formula, symmetry, system, functional, formation energy [eV per atom], measured
Fe₄As₅Te₃, P1, -, DFT-r2SCAN, -0.10, -
Cu₂Te (copper telluride), P-3m1, -, DFT-r2SCAN, -0.05, Cu2Te (phase not stated): formation enthalpy -10 kcal/mol (298 K)
Al₄HfCSe₆, F-43m, -, DFT-r2SCAN, -0.92, -
KLu₂CuS₄ (potassium lutetium copper sulfide), Cmcm, -, DFT-r2SCAN, -1.87, -
spinel Hf₃N₄, -, -, DFT-r2SCAN, -1.86, -
Ni₅Ga₂N (nickel gallium nitride), Imm2, ISPIN = 1, DFT-r2SCAN, -0.18, -
YAuTe2, Cm, -, r²SCAN+rVV10, -1.03, -
Cs2TiCl4, Pnma, -, r²SCAN+U, -2.05, -
Ca₂SiS₄, P2₁, -, DFT-r2SCAN, -1.73, -
YScO₃ (yttrium scandium oxide), Pnma, -, DFT-HSE06, -3.70, -
Sc₃TlB₅ (scandium thallium boride), P-3m1, -, DFT-r2SCAN, -0.74, -
NaPd₃O₄ (sodium palladium oxide), Pmmm, -, DFT-r2SCAN, -0.88, -
LiSn₄S₈ (lithium tin sulfide), F-43m, -, DFT-r2SCAN, -0.60, -
CaMnO2, R-3m, -, DFT-r2SCAN, -2.53, -
Sc5Mg2Hf2Ga4B16, R-3m, -, DFT-r2SCAN, -0.71, -
In₂AsSe, P-3m1, -, r²SCAN+rVV10, -0.47, -